Σ3 (111) symmetric tilt grain boundary about the [1-10] axis in CsCl-type RuAl, with Mo substituting for Al, 3.24 solute atoms per nm² by DFT (r2SCAN) (remark: the solute's site lies off the boundary plane) → shortest Mo-Ru contact 2.55 Å, shortest Mo-Al contact 3.02 Å, Bader-analysis charge state of the molybdenum solute (negative = electrons gained) 0.84 e, normal expansion relative to the clean grain boundary 0.09 Å